Computed values

At the r2SCAN level, IrCo2Mn3Ge6 (Cmmm) (remark: doubtful: it includes the strain energy of another functional's geometry) shows a MnCoGe2–MnIrGe2 mixing energy (P6/mmm endmembers as reference) of -22.98 meV/atom.